Calculated properties

[DFT-HSE06] KAg₂MnBr₈ (P-1): theoretical min. direct gap = 0.48 eV
[DFT-HSE06] AgNpZrS₄ (Imma): theoretical min. direct gap = 0.49 eV
[DFT-HSE06] C₅H₉NO₄ (Ibam): theoretical min. direct gap = 5.18 eV, theoretical Eg (with SOC) = 5.18 eV
[DFT-HSE06] scandium tellurite (Sc₂(TeO₃)₃) (P6₃/m): theoretical min. direct gap = 5.20 eV, theoretical Eg (with SOC) = 5.18 eV, theoretical minimum direct band gap with spin-orbit coupling = 5.18 eV
[DFT-HSE06] Sr₄N₂HI (R-3m): theoretical min. direct gap = 2.88 eV, theoretical Eg (with SOC) = 2.86 eV, theoretical minimum direct band gap with spin-orbit coupling = 2.86 eV
[DFT-HSE06] Rb₂SiH₂F₄ (C2/m): theoretical min. direct gap = 8.04 eV, theoretical Eg (with SOC) = 7.97 eV
[DFT-HSE06] InGaVF₆ (P312): theoretical min. direct gap = 3.22 eV
[DFT-HSE06] ZnScGaO₄ (Imma): theoretical min. direct gap = 4.56 eV, theoretical Eg (with SOC) = 4.49 eV
[r2SCAN+rVV10] Fr₂SnCl₆ (Fm-3m): theoretical min. direct gap = 3.13 eV, theoretical Eg (with SOC) = 3.12 eV, theoretical minimum direct band gap with spin-orbit coupling = 3.12 eV
[DFT-HSE06] K₂TcO₄ (C2/m): theoretical min. direct gap = 1.98 eV
[DFT-r2SCAN] Tl₂Lu₃Cu₅S₈ (Cm): theoretical min. direct gap = 1.83 eV, theoretical Eg (with SOC) = 1.45 eV
[DFT-HSE06] C₁₂H₁₂ClNO₃ (P-1): theoretical min. direct gap = 3.51 eV, theoretical Eg (with SOC) = 3.51 eV
[DFT-HSE06] Li₂BaHfS₄ (I-42m): theoretical min. direct gap = 4.08 eV, theoretical Eg (with SOC) = 3.84 eV, theoretical minimum direct band gap with spin-orbit coupling = 4.02 eV
[DFT-HSE06] C₉H₄FeN₂O₄ (P2₁/c): theoretical min. direct gap = 3.20 eV
[DFT-HSE06] Cd2Pt3O8 (R-3m): theoretical min. direct gap = 3.36 eV, theoretical Eg (with SOC) = 3.36 eV, theoretical minimum direct band gap with spin-orbit coupling = 3.40 eV
[DFT-HSE06] C₁₄H₁₀Cl₂N₂ (P2₁/c): theoretical min. direct gap = 3.14 eV, theoretical Eg (with SOC) = 2.92 eV